Computed values

At the r2SCAN level, monoclinic Al2O8P2 in C2/c shows a net moment of 0.00 μB per atom.